First-principles data

PBEsol run on intergranular diffusion of carbon along the Σ5(210)[001] symmetrical tilt boundary of bcc molybdenum (remark: the same calculation in r2SCAN missed its lab check) finished: excess energy of C on a substitutional site over the most favorable C configuration there = 0.25 eV, energy difference between interstitial C and the most stable state of C there = 0.00 eV
PBEsol run on C diffusion along the Σ7 (0001) twist grain boundary in hcp Ru (remark: the same calculation in r2SCAN missed its lab check) finished: excess energy of C on a substitutional site over the most favorable C configuration there = 2.06 eV, energy difference between interstitial C and the most stable state of C there = 0.00 eV